Calculated properties

We ran r2SCAN on BaFeLaO6Sn (Pc) (antiferromagnetic order between adjacent (001) planes) and found that its mean atomic volume is 13 Å³/atom.
We ran rev-vdW-DF2 on Hf2NbS5Te (Cm) (-0.5% uniaxial strain parallel to [100]) and found that its mean atomic volume is 22 Å³/atom.